Calculated properties

* hydroxylated (101) face of α-cristobalite SiO2 with 4.9 OH nm⁻² present as single silanols, band of the skeletal bend at CH bonded to two C (mixed with the C-C stretch of CH bonded to two C; skeletal bend at C bonded to two C and Si; the higher in wavenumber of 2 such; one mode per cell) at the reacting site after the step O-H* + SiPh(OMe)3 → O-SiPh(OMe)2* + MeOH, 1.6 nm² surface cell: r²SCAN+rVV10 (remark: not checked against measurements; the product may have lower forms) infrared intensity (per cell, field normal to the surface) 0.5 km/mol
* Si(001)-(2×1) slab with the remaining surface sites passivated by chlorine, band of the symmetric As-Cl stretch of Cl bonded to As (one mode per cell) at the reacting site after the step AsCl3(g) → AsCl2* + Cl* (at the two atoms of one dimer (bare Si and bare Si)), 2.4 nm² surface cell: GGA-PBEsol (remark: not checked against measurements; the product may have lower forms; rough, from few k-points) infrared intensity (per cell, summed over both in-plane directions) 12 km/mol
* (0001) surface of β-Si3N4 bearing 6.0 NH2 and 6.0 NH per square nanometer, band of the wag of CH2 bonded to two C (one mode per cell) at the reacting site after the step N-H* + Si(nPr)Cl3 → N-Si(nPr)Cl2* + HCl, 1.5 nm² surface cell: r²SCAN+rVV10 (remark: not checked against measurements; the product may have lower forms) infrared intensity (per cell, field normal to the surface) 0.9 km/mol